{"compound": "HfTeO4", "space_group": "Cmmm", "method": "PBE", "D_calc [g/cc]": 7.483, "a [angstrom]": 7.031, "cell length b [angstrom]": 7.064, "cell parameter along the c axis [angstrom]": 3.307}
{"compound": "InAuCoZr2", "space_group": "Cmmm", "method": "PBEsol", "D_calc [g/cc]": 10.09, "mean nearest-neighbor separation [angstrom]": 2.659, "a [angstrom]": 10.36, "cell length b [angstrom]": 10.68, "cell parameter along the c axis [angstrom]": 3.291, "mean Co-site bond distance (CN = 9) [angstrom]": 2.678}
{"compound": "AlTi3N4", "space_group": "Pm-3m", "method": "PBEsol", "D_calc [g/cc]": 5.148, "mean nearest-neighbor separation [angstrom]": 2.091, "a [angstrom]": 4.181, "mean Ti-site bond distance (CN = 6) [angstrom]": 2.091}
{"compound": "GaB2Sb2P", "space_group": "Amm2", "method": "r²SCAN+rVV10", "D_calc [g/cc]": 5.243, "mean nearest-neighbor separation [angstrom]": 2.150, "a [angstrom]": 5.556, "cell length b [angstrom]": 3.411, "cell parameter along the c axis [angstrom]": 24.45, "mean first-shell distance ⟨R⟩ for the Sb site [angstrom]": 2.172}
{"compound": "tungsten dioxide", "space_group": "Cmcm", "method": "PBEsol", "D_calc [g/cc]": 12.37, "mean nearest-neighbor separation [angstrom]": 2.100, "a [angstrom]": 5.066, "cell length b [angstrom]": 4.802, "cell parameter along the c axis [angstrom]": 4.765, "mean W-site bond distance (CN = 7) [angstrom]": 2.116, "experiment": "WO2 (P21/c): density 11.05 g/cm³"}
{"compound": "palladium", "space_group": "I4/mmm", "method": "PBEsol", "D_calc [g/cc]": 12.05, "mean nearest-neighbor separation [angstrom]": 2.681, "a [angstrom]": 3.224, "cell parameter along the c axis [angstrom]": 2.821, "minimum Pd–neighbor distance d_min [angstrom]": 2.681, "experiment": "Pd (Fm-3m): density 12 g/cm³ (near STP)"}
{"compound": "rutile niobium dioxide", "space_group": "P4_2/mnm", "method": "PBEsol", "D_calc [g/cc]": 5.968, "mean nearest-neighbor separation [angstrom]": 2.009, "a [angstrom]": 4.911, "cell parameter along the c axis [angstrom]": 2.883, "mean Nb-site bond distance (CN = 6) [angstrom]": 2.039, "experiment": "density 5.9 g/cm³ (rutile type), a = 4.82, c = 2.98 Å (C4 (rutile type))"}
{"compound": "GaAlN2", "space_group": "P3m1", "method": "PBE", "D_calc [g/cc]": 4.617, "mean nearest-neighbor separation [angstrom]": 1.927, "a [angstrom]": 3.175, "cell parameter along the c axis [angstrom]": 15.42, "mean Ga-site bond distance (CN = 4) [angstrom]": 1.957}
{"compound": "Hg6SSe5", "space_group": "R3", "method": "r2SCAN", "D_calc [g/cc]": 7.792, "mean nearest-neighbor separation [angstrom]": 2.625, "a [angstrom]": 7.516, "cell parameter along the c axis [angstrom]": 21.30, "mean Hg-site bond distance (CN = 4) [angstrom]": 2.661}
{"compound": "Li5In3O4", "space_group": "Pm", "method": "PBE", "D_calc [g/cc]": 3.953, "mean nearest-neighbor separation [angstrom]": 1.932, "a [angstrom]": 5.572, "cell length b [angstrom]": 6.288, "cell parameter along the c axis [angstrom]": 5.998, "lattice parameter β (conventional cell) [deg]": 117.6}
{"compound": "iron arsenide", "space_group": "F-43m", "method": "PBEsol", "D_calc [g/cc]": 6.271, "mean nearest-neighbor separation [angstrom]": 2.240, "a [angstrom]": 5.174, "minimum Fe–neighbor distance d_min [angstrom]": 2.240, "experiment": "FeAs (phase not stated): density 7.85 g/cm³ (298 K, orthorhombic crystals)"}
{"compound": "ordered Hf0.2Ti0.8N", "space_group": "I4/m", "method": "r2SCAN", "D_calc [g/cc]": 7.309, "mean nearest-neighbor separation [angstrom]": 2.110, "a [angstrom]": 6.812, "cell parameter along the c axis [angstrom]": 4.309, "mean Ti-site bond distance (CN = 6) [angstrom]": 2.150}
{"compound": "MoWSb2", "space_group": "P-3m1", "method": "PBE", "D_calc [g/cc]": 9.993, "mean nearest-neighbor separation [angstrom]": 2.732, "a [angstrom]": 4.377, "cell parameter along the c axis [angstrom]": 5.241, "mean Mo-site bond distance (CN = 8) [angstrom]": 2.792}
{"compound": "Ge2Ga2Se5", "space_group": "P-3m1", "method": "rev-vdW-DF2", "D_calc [g/cc]": 5.645, "mean nearest-neighbor separation [angstrom]": 2.652, "a [angstrom]": 3.837, "cell parameter along the c axis [angstrom]": 15.68, "mean first-shell distance ⟨R⟩ for the Se site [angstrom]": 2.728}
{"compound": "L12 Pt3Mn", "space_group": "Pm-3m", "system": "opposite spins on successive (110) layers", "method": "PBEsol", "D_calc [g/cc]": 18.28, "mean nearest-neighbor separation [angstrom]": 2.739}
{"compound": "LaSbN2Cl2", "space_group": "Pmm2", "method": "PBE+D3(BJ)", "D_calc [g/cc]": 4.531, "mean nearest-neighbor separation [angstrom]": 2.370, "a [angstrom]": 3.705, "cell length b [angstrom]": 4.132, "cell parameter along the c axis [angstrom]": 8.607, "mean Cl-site bond distance (CN = 2) [angstrom]": 2.731}